Calculated properties

The (010) surface of Ga4As2O9 (#55) was studied in the study of adsorption in HSE06 (starting from r2SCAN's structures), where its adsorption energy of H by HSE06 equals 1.38 eV.
The (100) surface of UHf3C4 (#65) was studied in RPBE (remark: on the UHfC2 side of (100), next to C, Hf and U, at a higher saddle than the lowest, with the bond at 1.86 Å), where its transition-state energy for splitting N2 in RPBE equals 1.05 eV.
Within r2SCAN meta-GGA, Mg2Pt4Ge (#123) is found to have a volume of 16.0 Å³/atom.
Within r2SCAN+U, Cu3Mn2Ta2O12 (Pn-3) is found to have a theoretical band gap with spin-orbit coupling of 1.57 eV.
Within r2SCAN meta-GGA, K3BaW4O12 (Im-3m) is found to have a volume of 12.4 Å³/atom.
CsHf2ZrTiN5 (#160) was studied in r2SCAN+rVV10, where its energy of formation equals -1.69 eV/atom.
Within r2SCAN meta-GGA, molybdenum monocarbide (#69) (non-spin-polarized) is found to have an energy of formation of 0.10 eV/atom. When MoC (phase not stated) is measured, the formation enthalpy is -2 kcal/mol, or -0.0434 eV/atom (298 K).
Within r2SCAN+D4, schmitterite (UTeO5) (Pbcm) is found to have a net moment of 0.00 μB/atom.
Pb2ZnSi2O7 (#136) was studied in r2SCAN meta-GGA, where its net moment equals 0.00 μB/atom.
Li on Zn's site in CuZn14Al9V8N32 (P1) was studied in the study of a defect (r2SCAN, against HSE06's band edges, with one trapped carrier's self-interaction removed), where its defect's formation energy in mid-gap, under the growth that favours it equals 0.47 eV.
TlLaTiO4 (#129) was studied in r2SCAN+rVV10, where its net moment equals 0.00 μB/atom.
Within r2SCAN+rVV10, Y4GaS3 (#139) is found to have a density of 4.90 g/cm³, an energy above competing phases of -8 meV/atom, a cohesive energy of 5.67 eV/atom and a states at Fermi level of 0.23 per eV per atom.
Mg8Mo16O31N (#1) (element: Mo) was studied in PBEsol+U+V (U and V by linear response), where its largest moment of an atom by PBEsol+U+V equals 1.73 μB.
TiP (P63/mmc) was studied in r2SCAN meta-GGA, where its volume equals 15.5 Å³/atom.
TiTa2AsP6O24 (#146) was studied in r2SCANh, where its net moment equals 0.00 μB/atom.
Ba3FeMo2O12 (#15) was studied in r2SCAN meta-GGA, where its bulk modulus equals 64 GPa.
Zr4ON3 (#65) was studied in r2SCAN meta-GGA, where its bulk modulus equals 239 GPa.
Within r2SCAN+rVV10, the (211) surface of cubic perovskite SrTaO3 (Pm-3m) is found to have a surface energy of 1.46 J/m2.
The (100) surface of tungsten(VI) oxide (#14) (on: cation) was studied in r2SCAN+U, where its adsorption energy of H2O on a metal or metalloid ion equals -0.94 eV, its adsorption energy of NH3 on a metal or metalloid ion equals -1.31 eV and its adsorption energy of H2O on a metal or metalloid ion less that of NH3 equals 0.36 eV.
AcGe2 (#191) was studied in r2SCAN meta-GGA, where its net moment equals 0.00 μB/atom.
lithium metavanadate (#2) was studied in r2SCAN+U, where its bulk modulus equals 46 GPa.
The (001) surface of Nb3Bi (#129) was studied in r2SCAN meta-GGA, where its adsorption energy of whole H2O in r2SCAN equals -0.11 eV.
The (001) surface of TaW6Pt (#129) (slab: large) was studied in r2SCAN meta-GGA, where its adsorption energy of H2O by r2SCAN equals -0.58 eV, its adsorption energy of NH3 by r2SCAN equals -1.12 eV and its adsorption energy of H2O less that of NH3 by r2SCAN equals 0.54 eV.
Within r2SCAN+rVV10, Cu6TeS2 (#1) is found to have a net moment of 0.00 μB/atom.